compound & symmetry & functional & result \\
\hline
Ca2RhZn & Amm2 & DFT (r2SCAN) & volume 24.0 Å³ per atom \\
CsZnF4 & C2/c & r²SCAN shifted to the HSE06 gap & theoretical onset above band gap 0.02 eV; onset of direct absorption at 10 per μm 1.94 eV; efficiency of an ideal solar cell 0.5 μm thick by direct absorption 25.3 % \\
YIrSi & Pnma & DFT (r2SCAN) & states at the Fermi level per eV per atom of its element (Y 4d) 0.38; states at the Fermi level per eV per atom of its element (Ir 5d) 0.30; states at the Fermi level per eV per atom of its element (Si 3p) 0.21 \\
SrC18 & P-62m & r²SCAN+rVV10 & absorption of a small sphere in water (400 to 700 nm) 21 μm²/μm³; absorption of a small sphere in water (700 to 1350 nm) 17 μm²/μm³ \\